Calculated properties

PBEsol+DMFT gives BaMnIn3 in Pm-3m a calculated band gap of 0.00 eV.
HSE06 predicts that rhombohedral Hf1 P2 Sc1 in R-3m, no. 166 has a calculated band gap of 0.00 eV.